Calculated properties

Calculations on N substituting for O (next to 1 Cd, 2 Mg and 1 Zn) in MgCdZn2O4 (Pm) (1 in 16) with rev-vdW-DF2+U yield a total magnetization of the cell of 0.999 μB and a highest spin moment of any atom of 0.413 μB.
Calculations on substitutional In on the Sn site (InSn) in Sn₃PbSe₄ (Pm-3m) (on 1 of 12 sublattice sites) with r2SCAN+rVV10 (remark: doubtful) yield a total magnetization of the cell of 0.476 μB and a highest spin moment of any atom of 0.080 μB.
Calculations on substitutional Sn on the B site (SnB) in a sheet of boron nitride (on 1 of 16 sublattice sites) with DFT-LDA yield a total magnetization of the cell of 1 μB and a highest spin moment of any atom of 0.536 μB.
With DFT (PBEsol), we obtain for a neutral N interstitial in β-Ge3N4 (P63/m) (28-atom cell) a total magnetization of the cell of 1 μB and a highest spin moment of any atom of 0.170 μB.
Calculations on a neutral Mo interstitial in WMo3S8 (Pmm2) (24-atom cell) with PBE+D3(BJ) (remark: doubtful) yield a total magnetization of the cell of 0.190 μB and a highest spin moment of any atom of 0.051 μB.
With DFT (PBEsol), we obtain for Hg substituting for Ga in GaAlB2N4 (P3m1) (1 in 4) (remark: doubtful) a total magnetization of the cell of 0.004 μB and a highest spin moment of any atom of 0.000 μB.
Calculations on a neutral Y-site vacancy (VY) (site 2 of 2) in YScInN₃ (Cmmm) (supercell of 24 atoms) with DFT (PBEsol) (remark: doubtful) yield a total magnetization of the cell of 0.927 μB and a highest spin moment of any atom of 0.080 μB.
With DFT-LDA, we obtain for substitutional N on the O site (NO) (4-fold site) in lithium metaborate (P2₁/c) (on 1 of 16 sublattice sites) a total magnetization of the cell of 1 μB and a highest spin moment of any atom of 0.408 μB.
Calculations on Ge substituting for Ga (next to 1 Ga and 3 Se) in In2Ga2SSe3 (P3m1) (1 in 8) with PBE+D3(BJ) (remark: doubtful: the moment doesn't fit the electron count, so bands are partly filled on this k-mesh) yield a total magnetization of the cell of 0.557 μB and a highest spin moment of any atom of 0.088 μB.
Calculations on substitutional As on the Si site (AsSi) in TiPtSi (Pnma) (25% As doping) with DFT (PBE) (remark: doubtful) yield a total magnetization of the cell of 0.141 μB and a highest spin moment of any atom of 0.043 μB.
With DFT-LDA, we obtain for substitutional Hf on the Nb site (Hf_Nb) in NbVO₅ (Cm) (on 1 of 4 sublattice sites) a total magnetization of the cell of 1.002 μB and a highest spin moment of any atom of 0.391 μB.
Calculations on a neutral N interstitial (Nᵢ) in ordered Sc₀.₈In₀.₂N (R-3m) (supercell of 30 atoms) with DFT (PBEsol) (remark: doubtful: the moment doesn't fit the electron count, so bands are partly filled on this k-mesh) yield a total magnetization of the cell of 0.763 μB and a highest spin moment of any atom of 0.151 μB.
With DFT (PBE), we obtain for substitutional Se on the I site (SeI) (4-fold site) in Fe2P-type barium iodide (5.56% Se doping) a total magnetization of the cell of 1 μB.
With DFT (PBEsol), we obtain for substitutional In on the Si site (InSi) (site 1 of 2) in HfZrSi₂O₈ (I-4) (on 1 of 4 sublattice sites) a total magnetization of the cell of 0.999 μB and a highest spin moment of any atom of 0.102 μB.
With DFT-LDA, we obtain for a neutral H-site vacancy (VH) in rubidium magnesium hydride (Pm-3m) (supercell of 40 atoms) a total magnetization of the cell of 0.961 μB and a highest spin moment of any atom of 0.035 μB.
Calculations on substitutional Sb on the Si site (SbSi) (site 2 of 2) in α-silicon nitride (on 1 of 12 sublattice sites) with DFT-LDA (remark: doubtful: the moment doesn't fit the electron count, so bands are partly filled on this k-mesh) yield a total magnetization of the cell of 0.833 μB and a highest spin moment of any atom of 0.186 μB.
Calculations on neutral antisite W on the Se sublattice (WSe) in WSSe (P-6m2) (supercell of 24 atoms) with rev-vdW-DF2 (remark: doubtful: the moment doesn't fit the electron count, so bands are partly filled on this k-mesh) yield a total magnetization of the cell of 1.604 μB and a highest spin moment of any atom of 0.890 μB.
With DFT (PBEsol), we obtain for substitutional Bi on the Sn site (BiSn) in ordered Sn₀.₂₅Si₀.₇₅C (P3m1) (on 1 of 4 sublattice sites) (remark: doubtful) a total magnetization of the cell of 0.373 μB and a highest spin moment of any atom of 0.088 μB.
Calculations on a neutral Pb-site vacancy (VPb) in a sheet of PbCdTe₂ (supercell of 36 atoms) with DFT (PBE) (remark: doubtful: the moment doesn't fit the electron count, so bands are partly filled on this k-mesh) yield a total magnetization of the cell of 0.998 μB and a highest spin moment of any atom of 0.108 μB.
With DFT (PBEsol), we obtain for a neutral Pa-site vacancy (VPa) in protactinium tetrabromide (I4₁/amd) (supercell of 30 atoms) a total magnetization of the cell of 1 μB and a highest spin moment of any atom of 0.537 μB.
Calculations on substitutional Pd on the Ni site (PdNi) in IrCo₂NiAl₄ (P4/mmm) (on 1 of 4 sublattice sites) with DFT (PBEsol) (remark: doubtful) yield a total magnetization of the cell of 3.451 μB.
With DFT (PBEsol), we obtain for Mo substituting for Ta in TaNbO5 (P21/m) (1 in 4) (remark: doubtful) a total magnetization of the cell of 0.112 μB and a highest spin moment of any atom of 0.079 μB.
With MS2, we obtain for a neutral Zn-site vacancy (VZn) in ordered Mg₀.₅Zn₀.₅O (P3m1) (supercell of 36 atoms) a total magnetization of the cell of 2 μB and a highest spin moment of any atom of 0.275 μB.
With PBE+D3(BJ), we obtain for substitutional Bi on the Mo site (BiMo) (site 3 of 4) in ordered MoS₁.₇₅Se₀.₂₅ (Pm) (on 1 of 8 sublattice sites) (remark: doubtful) a total magnetization of the cell of 0.174 μB and a highest spin moment of any atom of 0.042 μB.
With r2SCAN meta-GGA, we obtain for substitutional Al on the Ge site (AlGe) (site 3 of 3) in ordered Ge₁.₅Si₁.₅N₄ (Pm) (on 1 of 6 sublattice sites) (remark: doubtful: the moment doesn't fit the electron count, so bands are partly filled on this k-mesh) a total magnetization of the cell of 0.757 μB and a highest spin moment of any atom of 0.204 μB.
Calculations on neutral antisite Ga on the P sublattice (GaP) in gallium phosphide (R-3m) (supercell of 28 atoms) with DFT-LDA yield a total magnetization of the cell of 0.001 μB and a highest spin moment of any atom of 0.000 μB.
With PBE0, we obtain for substitutional P on the Te site (PTe) in InGa₃TeSe₃ (P3m1) ((0001) biaxial strain ε∥ = -0.75% (ordered-cell indexing), 1 of 4 sublattice sites) (remark: doubtful) a total magnetization of the cell of 0.500 μB and a highest spin moment of any atom of 0.087 μB.
With r2SCAN meta-GGA, we obtain for a neutral I vacancy in GeBrI (P3m1) (27-atom cell) a total magnetization of the cell of 1 μB and a highest spin moment of any atom of 0.104 μB.
With r2SCAN+D4, we obtain for a neutral Mg-site vacancy (VMg) (next to 4 S) in Mg₂Zn₃S₄Se (Cm) (supercell of 30 atoms) (remark: doubtful: the moment doesn't fit the electron count, so bands are partly filled on this k-mesh) a total magnetization of the cell of 1.752 μB and a highest spin moment of any atom of 0.234 μB.
With SCAN, we obtain for N substituting for O (site 4 of 4) in Mg3ZnO4 (Pmm2) (1 in 16) a total magnetization of the cell of 1 μB and a highest spin moment of any atom of 0.317 μB.
With WC, we obtain for substitutional Ti on the In site (TiIn) (4-fold site) in In₂CS (P3m1) ((0001) biaxial strain ε∥ = +1% (ordered-cell indexing), 1 of 18 sublattice sites) (remark: doubtful) a total magnetization of the cell of 0.926 μB.
Calculations on substitutional N on the O site (NO) (4-fold site) in ordered Sn₀.₅Si₀.₅O₂ (Cmmm) (6.25% N doping) with r2SCAN meta-GGA yield a total magnetization of the cell of 1 μB and a highest spin moment of any atom of 0.665 μB.